Simulation summary

According to HSE06//r2SCAN+rVV10, OH-terminated amorphous Al2O3 (restructured, HCl uptake of 5.4 molecules nm⁻²) (1.11 nm² cell) (remark: a rebuilt layer, which a real surface needn't reach; one patch of a glass that a learned potential made) has a change in vacuum level on surface modification, aligned to the potential in the slab interior of 1.76 eV.